Computed values

Calculations on the reaction N2H4 → NHNH2* + H* (dissociative adsorption) on clean (110) surface of InAs (1.57 nm² slab cell) with r2SCAN+rVV10 yield a d(H–As) at the TS (bond formed) of 1.61 Å, a d(N–In) at the TS (bond formed) of 2.17 Å, a d(H–N) at the TS (bond cleaved) of 1.70 Å and a lower limit of the transition-state imaginary frequency of 270 1/cm.